{"formula": "orthorhombic BaAgZn2", "sg": "Pmmn", "xc": "r2SCAN", "bandwidth of hyperbolic dispersion [eV]": 0.00, "mean imaginary part of the interband dielectric function from 800 to 2500 nm": 27}
{"formula": "Pd4GaAl3", "sg": "R-3m", "xc": "r2SCAN", "bandwidth of hyperbolic dispersion [eV]": 0.00, "mean imaginary part of the interband dielectric function from 800 to 2500 nm": 1.5}